amorphous In-Ga oxide (In:Ga = 3:1), In atom (bonded to 6 O; 3.63 Å from the defect) at an O vacancy (charge +2; the missing O was bonded to 2 In and 1 Ga; nearest metals In at 2.5 Å, In at 2.6 Å, Ga at 2.9 Å, Ga at 3.1 Å and In at 3.5 Å)
functional: r2SCAN meta-GGA
remark: not checked against measurements; a learned potential made the glass; without the cell's charged background, about 0.2 eV higher per unit of positive charge; with the core hole its sign may differ
In 1s XPS binding energy shift (initial-state approximation) referenced to the mean of all In sites in the defect-free film: -0.35 eV
In 1s BE shift (initial state only, same atom, defective minus pristine): -0.08 eV